Computed values

wurtzite AlN in P6₃mc, Li_Al-V_N, charge 0, spin 1/2, about Cs symmetry, nucleus: N with 4 Al at 1.84 to 1.93 Å, 3.14 Å from the atom with the most spin, mean of 2 alike by HSE06 -> net p-electron spin within the atom's projector augmented-wave sphere 0.017 electrons
Al in Fm3̄m, vacancy-mediated gallium diffusion, on the Al sublattice, in a pair with one Al vacancy by optB86b-vdW on r2SCAN geometries (remark: the same calculation in r2SCAN missed its lab check on differences between solutes) -> intrinsic diffusion activation energy (equilibrium vacancies) 1.02 eV, activation energy of diffusion at a fixed vacancy concentration 0.50 eV
SiC in P6₃mc, Al interstitial at the Si-core 30° basal Shockley partial dislocation, 4H polytype, Burgers vector 1/3⟨1-100⟩, line along ⟨11-20⟩, glide plane (0001), core structure: glide set, with its core atoms paired along the line, one defect per 12.3 Å of line by r2SCAN (remark: this method missed its lab check in Si) -> defect–dislocation binding energy at EF = EV + 0.44 eV, positive for attraction 1.35 eV, defect–dislocation binding energy at EF = EV + 2.44 eV, positive for attraction 3.09 eV
AlAs in F4̄3m, C substituting for As at the Al core of a 90° Shockley partial, Burgers vector 1/6⟨112⟩, line along ⟨110⟩, glide plane (111), core structure: glide set, with the double-period reconstruction, one defect per 16.1 Å of line by r2SCAN (remark: this method missed its lab check in Si; includes the potential of a charged line, which depends on the cell) -> defect–dislocation binding energy at EF = EV + 0.78 eV, positive for attraction 0.85 eV, defect–dislocation binding energy at EF = EV + 1.29 eV, positive for attraction 0.06 eV
elementary step Si₂H₆* → SiH₃SiH₂* + H* on the Si-precovered (15.8 per nm²) Si-terminated PtSi(011) surface, axes b < a < c, 1.58 nm² surface supercell by optB88-vdW//rev-vdW-DF2 (remark: the same calculation in rev-vdW-DF2 missed its lab check on clean surfaces' barriers; the search may have missed a lower arrangement of the layer) -> reaction barrier measured from the adsorbed reactant 0.73 eV, ETS relative to the gas-phase reactant 0.23 eV
Si₂₈B₆P₄O₇₅ glass (a borophosphosilicate with Si, B and P in the atomic proportions 14:3:2), reaction Si-O + H2S → Si-SH + H-O of one molecule with one Si-O bond, one site chosen for a low-lying TS, d(Si–O) = 1.62 Å, ∠Si–O–Si = 144°, 4 O on the attacked Si, 2 Si on the leaving O by transition-state theory on r2SCAN+rVV10 (remark: not checked against measurements; the glass is a bond-switching model; may be several orders of magnitude too high; no tunnelling or back reaction) -> lg k at 25 °C (rate constant k in s⁻¹, reactant molecule already beside the bond) -11.5, reaction rate per bond at 25 °C in equilibrium with a gas reservoir at 1 bar (log10 of the value in s⁻¹) -14.2
antiparallel heterobilayer of CdCl₂ (top) and GaSe (bottom) under the AbbA BaC → AbbA CbA sliding transition, bottom-up stacking notation, uppercase anions, strained into a commensurate 1×1 cell by LDA (remark: not checked against measurements; the LDA lacks long-range dispersion) -> interlayer binding energy (in AbbA BaC stacking) 7.80 meV/Å²
zinc blende GaAs, Zn_Ga-Hᵢ, charge 0, atom: As with 1 Zn at 2.38 Å and 3 Ga at 2.44 Å, 2.4 Å from the defect by HSE06 ΔSCF on r2SCAN geometries (remark: such values missed their lab check; one k-point can split like atoms by about 0.3 eV) -> EB(As 3d) − EB(As 3d, perfect crystal) -0.21 eV